When orthorhombic BaCuScTe3 [Cmcm, orthorhombic] (start: r²SCAN) is calculated with GW (G0W0@r²SCAN), the calculated band gap is 1.0 eV.
When SiO2 with ATO topology at 310 K and 8 bar (20% Xe in Kr, emptied to 0.02 bar) is calculated with VASP (PBE-D3), the working capacity is 0.379 mmol/g.
We ran VASP (PBEsol) on GaSb, doped with 10^19.65 cm⁻³ Be, grown at 700 °C with anion share 0.54 and found that its log10 of the holes per cm³ is 19.71, its acceptor level is 0.0100 eV, its log10 of the compensating charge per cm³ is 15.08, its log10 of the solubility per cm³ is 20.41 and its supersaturation is -0.377 eV.
We ran DFT-r2SCAN on BeZrTe [I4/mmm] and found that its formation energy is -0.2 eV/atom.
We ran VASP (PBEsol, Makov-Payne) on three-coordinated nitrogen with a neighboring niobium atom in a 2 nm HfO2 dielectric with a 1.3 nm SiO2 underlayer and found that its log10 of the threshold drift in mV is -0.748, its log10 of the gate leakage in A/cm² is -2.71 and its log10 of the telegraph noise in µV is 1.89.
When tetragonal ZrAlSb [P4/nmm, tetragonal] is calculated with DFT-r2SCAN, the volume is 22 Å³/atom.
When rhombohedral CuSc2PTe2 [R3m, rhombohedral] is calculated with r²SCAN+rVV10, the volume is 23 Å³/atom.
When cubic ThPb3 [Pm-3m, cubic] is calculated with DFT-PBE, the density is 11.89 g/cm³, the energy above competing phases is -7 meV/atom, the cohesive energy is 4.01 eV/atom and the states at Fermi level is 0.85 per eV per atom. Experiment gives ThPb3 (Pm-3m) a density of 12.38 g/cm³ (L12, 298 K, X-ray powder diffraction).
We ran DFT-r2SCAN on a (10-10) slab of hexagonal Pd2ZrAl [P63/mmc, hexagonal] and found that its work function is 4.2 eV.
When tetragonal LuOI (lutetium oxyiodide) [P4/nmm, tetragonal] is calculated with r²SCAN+D4, the magnetic moment is 0.0 μB/atom.
We ran r²SCAN+rVV10 on CaPb3 [Pm-3m] and found that its magnetic moment is 0.0 μB/atom.
We ran HSE06, with the vacuum from r²SCAN+rVV10 on a (001) slab of tetragonal Na2SrCaAs2 [P4/nmm, tetragonal] and found that its ionisation energy by HSE06 is 2.41 eV and its electron affinity by HSE06 is 0.97 eV.
We ran DFT-r2SCAN on orthorhombic Ca5Pd2Ge [Cmcm, orthorhombic] and found that its formation energy is -0.6 eV/atom.
We ran r²SCAN+U on orthorhombic CuCrO4 (copper(II) chromate) [Cmcm, orthorhombic] and found that its magnetic moment is 0.0 μB/atom.
When AgAlGeSe4 [I-4] is calculated with an optimally tuned hybrid (PBE-based), the tuned share of exact exchange at short range is 31.6 % and the spread of the Wannier function that it's tuned on is 2.41 Å².
When monoclinic Th2TlC2Te2 [P21/c, monoclinic] is calculated with r²SCAN+rVV10, the magnetic moment is 0.0 μB/atom.
When a fourfold-coordinated vacancy adjacent to one Ti dopant in polar HfO2 at Δμ(O) = −3 eV is calculated with VASP (PBEsol, Makov-Payne), the depth of the first electron is 1.87 eV, the relaxation energy of the first electron is 1.01 eV and the optical depth of the first electron is 2.88 eV.
We ran our DFT code (PBEsol) on GaN: GaN with 2 Mg added, and 2 Ga and 1 N removed, in charge state −1, structure d4ff64 and found that its energy from the start is -0.90 eV.
We ran r²SCAN+rVV10 on LiGaSnO4 [P4122] and found that its magnetic moment is 0.0 μB/atom.
We ran r²SCAN+rVV10 on monoclinic BiTe3 [C2, monoclinic] and found that its density is 7.24 g/cm³, its energy above competing phases is 38 meV/atom and its cohesive energy is 2.62 eV/atom.
We ran DFT-r2SCAN on the (01-12) surface of Mo6SbS8 [R-3] and found that its surface energy is 0.5 J/m2.
When hexagonal TiNbMoB6 [P-6m2, hexagonal] is calculated with PBEsol, harmonic, the lowest optical phonon at Γ (negative if imaginary) by PBEsol is 201 cm⁻¹, the highest phonon at Γ without the LO shift by PBEsol is 903 cm⁻¹, the lowest phonon among the waves that double the cell (negative if imaginary) by PBEsol is -134 cm⁻¹, the most imaginary phonon (negative, or 0 if there is none) by PBEsol is -134 cm⁻¹ and the top of the phonon spectrum by PBEsol is 903 cm⁻¹.
When the (210) surface of HoPt [Pnma] is calculated with RPBE, the adsorption energy of N by RPBE is 0.04 eV.
We ran DFT-r2SCAN on cubic antiperovskite lithium oxybromide and found that its hole self-trapping energy is 0.58 eV and its depth of the self-trapped hole's level is 1.76 eV.
We ran r²SCAN+rVV10 on monoclinic InAsO4 (indium arsenate) [P2/c, monoclinic] and found that its magnetic moment is 0.0 μB/atom.
When the (001) surface of C49 HfSi2 [Cmcm] is calculated with DFT-PBE, the surface energy is 1.4 J/m2.
We ran r²SCAN+rVV10 on trigonal PtW6Mo12Se36 [P3m1, trigonal] and found that its density is 7.67 g/cm³, its energy above competing phases is 37 meV/atom and its cohesive energy is 4.77 eV/atom.
We ran RPBE on a (001) slab of tetragonal LaFe2Si2 [I4/mmm, tetragonal] and found that its barrier to splitting gaseous N2 in RPBE is 1.68 eV, its barrier to splitting adsorbed N2 in RPBE is 1.76 eV, its transition-state energy for splitting N2 in RPBE is 1.62 eV, its adsorption energy of whole N2 in RPBE is -0.14 eV and its energy of N2's fragments side by side in RPBE is 0.34 eV.
We ran DFT-r2SCAN on rhombohedral CsPt2Ag [R-3m, rhombohedral] and found that its formation energy is -0.1 eV/atom.
We ran DFT-r2SCAN on a (001) slab of tetragonal Pt5SbP [P4/mmm, tetragonal] and found that its work function is 5.4 eV.
We ran DFT-r2SCAN on orthorhombic Tl2U2O7 [Imma, orthorhombic] and found that its magnetic moment is 0.0 μB/atom.
We ran DFT-r2SCAN on rhombohedral LaRh3 [R-3m, rhombohedral] and found that its calculated band gap is 0.0 eV. When LaRh3 (phase not stated) is measured, the band gap is 0 eV (a metal, no gap).